Simulation summary

With DD-PBE0 on HSE06 geometries, we obtain for Ni_Ti in tetragonal SrTiO3 (charge -1, spin 1/2, about C1 symmetry, nucleus: Ni with 6 O at 1.90 to 2.06 Å, part of the defect and with the most spin) (remark: transition-metal guests' couplings missed their lab check; much of the isotropic part may be the PAW potential's error; some of the distortion may be the host's own; the orbital term is left out, and may be large) an isotropic ⁶¹Ni hyperfine interaction of 49.9 MHz. With hybrid DFT (HSE06), we obtain for Ni on Sn's site in rutile SnO2 (space group P42/mnm) (charge -2, spin 1, about D2h symmetry, nucleus: Ni with 6 O at 2.08 to 2.09 Å, part of the defect and with the most spin) (remark: transition-metal guests' couplings missed their lab check; much of the isotropic part may be the PAW potential's error; the orbital term is left out, and may be large) an isotropic ⁶¹Ni hyperfine interaction of 73.3 MHz.